Computed values

According to transition-state theory on r²SCAN+rVV10, the reaction [C4H10N]* + Mo(CO)6 → [C4H10N]Mo(CO)5* + CO at a full inhibitor layer of butylamine (bound by BuNH2 → C4H10N* + ½ H2; 5.6 per nm²) on clean TiN(100) surface (1.78 nm² cell, gas at 10 Pa) (remark: not checked against measurements; from a constrained structure, not a true saddle; its electronic state is in doubt; with estimated vibrations) has an Arrhenius activation energy of the reaction from the adsorbed state at 250 °C of 3.58 eV, a log10 of the prefactor of the reaction from the adsorbed state in s⁻¹ at 250 °C of 10.6 and a log10(k/s⁻¹) from the adsorbed state at 250 °C of -23.9.
At the transition-state theory on rev-vdW-DF2//r²SCAN+rVV10 level, the reaction Mo(NMe2)3* + H2 → MoH(NMe2)2* + HNMe2 on methylated amorphous SiO2 (a model of SiOCH), with 2.8 Si-CH3 and 1.4 OH per nm², carrying the product of O-H* + Mo(NMe2)4 → O-Mo(NMe2)3* + HNMe2 (1.45 nm² cell, gas at 10 Pa) (remark: not checked against measurements; a bond of the adsorbed molecule is much longer than in the gas; one patch of a glass that a learned potential made; the reference surface isn't in its lowest form; the reference surface relaxed to a lower form; the slab may have a lower form) shows an Arrhenius activation energy of the reaction from the adsorbed state at 250 °C of 1.18 eV and a log10(k/s⁻¹) from the adsorbed state at 250 °C of 1.5.
According to transition-state theory on HSE06-D3(BJ)//r²SCAN+rVV10, the reaction Cl* + Hf(NEtMe)4 → NEtMe* + HfCl(NEtMe)3 (Hf(NEtMe)4 = tetrakis(ethylmethylamido)hafnium) on chlorinated monoclinic HfO2(-111) slab with a terminal Cl density of 2.3 nm⁻² and a bridging Cl density of 6.9 nm⁻² (1.31 nm² cell, gas at 10 Pa) (remark: r2SCAN+rVV10 missed its lab check on sticking probabilities; includes the strain of a crowded layer) has an Arrhenius activation energy of the reaction from the adsorbed state at 250 °C of 1.71 eV, a log10(k/s⁻¹) from the adsorbed state at 250 °C of -7.0, a base-10 logarithm of the reverse rate coefficient in s⁻¹ at 250 °C of -5.5 and a log10 γ (γ = reaction probability per collision) at 250 °C of -17.5.
According to transition-state theory on rev-vdW-DF2//r²SCAN+rVV10, the reaction [C4H9S]* + Si2Cl6 → Cl* + [C4H9S]Si(SiCl3)Cl2 at a full inhibitor layer of butanethiol (bound by BuSH → C4H9S* + ½ H2; 6.1 per nm²), less one molecule per cell, on pristine W(110) (1.48 nm² cell, gas at 10 Pa) (remark: not checked against measurements; from a constrained structure, not a true saddle; the reference layer relaxed to a lower form; the top may be a constrained point on the way into the layer; with estimated vibrations) has an Arrhenius activation energy of the reaction from the adsorbed state at 400 °C of 1.95 eV, a log10(k/s⁻¹) from the adsorbed state at 400 °C of -2.4 and a log10 γ (γ = reaction probability per collision) at 400 °C of -16.9.